First-principles data

Q: What does r²SCAN give for tetragonal N2Ti2VW (P4mm) (at the lattice parameters of Ti2TaWN2)?
A: The mean nearest-neighbor separation is 1.992 Å and the average V-site bond length (5 nearest neighbors) is 2.135 Å.

Task: estimate the PBEsol+DMFT result for SrPdP (P-6m2).
Answer: calculated Eg 0.0 eV

Task: estimate the PBE0 result for monoclinic ordered Sr0.5Ca0.5O2 (C2).
Answer: calculated lowest direct bandgap 6.316 eV

Q: What does DFT-LDA give for ScCo3B2 (P6/mmm) (+1% uniaxial strain along [11-20])?
A: The average DOS within approximately ±0.2 eV of the Fermi level is 0.484 states/eV per atom, the total energy per atom referenced to zero strain is 1.113 meV atom⁻¹ and the axial stress under uniaxial loading (tensile positive) is 3.335 GPa.

Q: What does SevenNet-0 (machine-learned potential) give for monoclinic GeRhZr2 (P21/m)?
A: The GH is 26.59 GPa, the Young's modulus (Voigt–Reuss–Hill average) is 74.91 GPa, the νH is 0.408, the polycrystalline longitudinal elastic wave velocity vl is 4.692 km/s, the transverse wave speed cT in a polycrystalline solid is 1.845 km/s and the Debye temperature from elastic constants is 233.2 K.

Q: What does r2SCAN+SOC give for tetragonal Pt5ScSi (P4/mmm)?
A: The formation energy from the elements is -1.0 eV per atom.

Q: What does AM05 give for tetragonal GeHf2 (I4/mcm)?
A: The average DOS within approximately ±0.2 eV of the Fermi level is 0.386 states/eV per atom.

Q: What does M11-L give for AuCoSe2 (P63/mmc) (on the lattice of AuCoS2)?
A: The calculated Eg is 0.7 eV.

Task: estimate the HSE result for orthorhombic Cu2Se3Si (Imm2) (remark: doubtful).
Answer: calculated Eg 0.5 eV

Task: estimate the AM05 result for tetragonal Br4Cu2Zn (P-42m) (remark: without LO-TO splitting).
Answer: top zone-centre optical mode 205 cm^-1

Task: estimate the SOGGA result for Be2SrAs2 (P-3m1).
Answer: V/N 19 Å³ per atom

Q: What does HSE06+D3(BJ) give for monoclinic titanium triselenide (P21/m)?
A: The formation energy from the elements is -1.0 eV per atom.